| Compound | Symmetry | Theory | Frequency of the lowest Γ-point optical mode (negative values denote imaginary frequencies) [1/cm] |
|---|---|---|---|
| orthorhombic TiVTaC₃ | Imm2 | GGA-PBEsol | 178.5 |
| tetragonal SrCd₄ | I4/mmm | GGA-PBEsol | 52.87 |